Computed values

At the r2SCAN meta-GGA level, the Hf₄NiSn(101) surface (P4/mcc, no. 124) (4.2 Å thin film) shows a surface energy of 1.7 J/m2. According to r2SCAN meta-GGA, gallium arsenide has a calculated widest gap near the Fermi level of 0.929 eV and a calculated gap between filled and empty levels of 0.929 eV. Experimentally, it has a band gap of 1.4 eV (zincblende). According to SevenNet-0 (machine-learned potential), CoNi₂Ga₃ (P4/mmm, no. 123) has a volume of 12 Å³/atom. According to HSE06 hybrid DFT, the YRhPdZn(110) surface (F4̄3m, no. 216) (11.4 Å thin film) has a work function of 3.5 eV. At the HISS+SOC level, the Nb₂W₃Mo₄(101̄0) surface (P3̄m1, no. 164) (7.7 Å thin film) shows a work function of 4.1 eV. According to DFT (PBEsol), the (100) surface of In2AlN2As (Imm2) (7.3 Å film) has an ionization potential of 5.3 eV. According to SevenNet-0 (machine-learned potential), a neutral Rh vacancy in FeRh2Pt (P4/mmm) (32-atom cell, from the pure elements) has a formation energy of 1.4 eV. At the AM05 level, an antimony substitutional on zirconium (SbZr) in dizirconium silicide (I4/mcm, no. 140) (1/16 substitution) shows a density of states within about 0.4 eV of the Fermi level of 0.550 states/eV per atom.